Computed values

La4PtTeSe2 (space group P2/m)
functional: r2SCAN+rVV10
elastic constant C46: 13.4 GPa

monoclinic ordered InSb0.5P0.5 (space group Cm)
functional: r2SCAN+rVV10
elastic constant C11: 104 GPa
elastic constant C12: 28.8 GPa
elastic constant C13: 36.8 GPa
elastic constant C22: 98.5 GPa
elastic constant C23: 41.1 GPa
elastic constant C33: 91.0 GPa

tetragonal La2Pd4Ga3Si (space group P-4m2)
functional: r²SCAN
elastic constant C11: 167 GPa
elastic constant C12: 61.9 GPa
elastic constant C13: 102 GPa
elastic constant C33: 141 GPa
elastic constant C44: 34.1 GPa
elastic constant C66: 7.2 GPa

Mo5Si3 (space group P63/mcm)
functional: r²SCAN
elastic constant C11: 439 GPa
elastic constant C12: 174 GPa
elastic constant C13: 149 GPa
elastic constant C33: 436 GPa
elastic constant C44: 109 GPa

tetragonal LuOs2Si2 (space group I4/mmm)
functional: r²SCAN
elastic constant C11: 299 GPa
elastic constant C12: 115 GPa
elastic constant C13: 144 GPa
elastic constant C33: 283 GPa
elastic constant C44: 83.3 GPa
elastic constant C66: 116 GPa

monoclinic La4Bi2PN2 (space group C2/m)
functional: r2SCAN+rVV10
elastic constant C46: -2.4 GPa

triclinic CoTe6O13 (space group P-1)
functional: r2SCAN+U
elastic constant C24: -1.4 GPa
elastic constant C25: 8.1 GPa
elastic constant C26: -10.7 GPa
elastic constant C34: -10.9 GPa
elastic constant C35: -6.0 GPa
elastic constant C36: 1.8 GPa

monoclinic C6H6IKO4S (space group P2_1/c)
functional: r2SCAN+rVV10
elastic constant C11: 25.1 GPa
elastic constant C12: 8.8 GPa
elastic constant C13: 8.8 GPa
elastic constant C22: 13.3 GPa
elastic constant C23: 11.5 GPa
elastic constant C33: 26.2 GPa